DFT results

Task: estimate the r2SCAN+rVV10 with HSE06 band edges result for a film of ilmenite-type calcium stannate (01-12) on zinc oxide (10-10).
Answer: valence-band offset (CaSnO<sub>3</sub> minus ZnO) -0.921 eV and conduction-band offset (CaSnO<sub>3</sub> minus ZnO) 1.36 eV

Q: What does r2SCAN+rVV10 give for a vertical hafnium nitride chloride/gallium selenide heterostructure of monolayers?
A: The E<sub>bind</sub> is 12.4 meV Å⁻², the vdW gap width is 3.53 Å and the interface dipole potential step is -0.0537 eV.

Task: estimate the r2SCAN+rVV10 with HSE06 band edges result for a film of cadmium germanium arsenide (101) on xenon (110).
Answer: valence-band offset (CdGeAs<sub>2</sub> minus Xe) 3.34 eV and conduction-band offset (CdGeAs<sub>2</sub> minus Xe) -3.18 eV

Q: What does r2SCAN+rVV10 give for the TaMoN (001)/cubic tantalum nitride (100) interface, fit 2?
A: The interface separation energy is 1.65 J m-2, the minimum interfacial distance is 2.02 Å and the Φ(TaMoN) − Φ(TaN) is -0.400 eV.

Task: estimate the r2SCAN+rVV10 result for the TiW (100) [bcc (100)]/strontium oxide (100) interface.
Answer: minimum interfacial distance 2.02 Å and interfacial dipole energy 3.28 eV

Task: estimate the HSE06 + spin-orbit coupling result for Al0.625Ga0.375As/GaAs on GaAs(001).
Answer: conduction-band offset (GaAs minus Al<sub>0.625</sub>Ga<sub>0.375</sub>As) -0.289 eV, valence-band offset (Al<sub>0.625</sub>Ga<sub>0.375</sub>As minus GaAs) -0.361 eV, calculated band gap of Al<sub>0.625</sub>Ga<sub>0.375</sub>As 1.95 eV and calculated band gap of GaAs 1.30 eV

Task: estimate the r2SCAN+rVV10 with HSE06 band edges result for a film of barium sulfide (100) on barium oxide (100).
Answer: valence-band offset (BaS minus BaO) 0.0564 eV and conduction-band offset (BaS minus BaO) -0.105 eV

Task: estimate the r2SCAN meta-GGA result for Hf<sub>6</sub>C<sub>5</sub> [C2/m].
Answer: V/N 13.7 Å3/atom

Task: estimate the r2SCAN+rVV10 with HSE06 band edges result for BaNb<sub>7</sub>O<sub>9</sub> (001) on top of indium nitride (11-20) (remark: this method failed a lab check: a barrier's change between two metals on one substrate).
Answer: n-type SBH -1.13 eV and p-type SBH 1.82 eV

Task: estimate the r2SCAN with HSE06 band edges result for the zirconia–Ru<sub>3</sub>Cr interface (remark: a learned potential made the glass; doubtful).
Answer: p-type SBH 3.58 eV

Task: estimate the r2SCAN+rVV10 result for the barium oxide (100)/cubic zinc sulfide (100) interface.
Answer: interface separation energy 1.17 J m-2, minimum interfacial distance 1.94 Å and interfacial dipole energy -2.76 eV

Q: What does r2SCAN+rVV10 with HSE06 band edges give for CoPt (100) on top of aluminum phosphide (110) (remark: this method failed a lab check: a barrier's change between two metals on one substrate)?
A: The n-type SBH is 1.01 eV and the p-type SBH is 1.25 eV.